DFT results

With DFT (PBEsol), we obtain for the Cu monomer on Ru(0001) with a quarter of the first-layer atoms replaced by Cr (remark: the added element's arrangement is assumed) a d_TS(ad–Ru), shortest, lowest-barrier hop of 2.42 angstrom, an adatom z coordinate at the saddle point of the easiest hop, with the clean surface's topmost atom at z = 0 of 1.97 angstrom, a q_Bader(TS), lowest-barrier hop of 0.02 e and a magnitude of the adatom's Hirshfeld magnetic moment (spin only) at the easiest hop's transition state of 0.00 Bohr magnetons.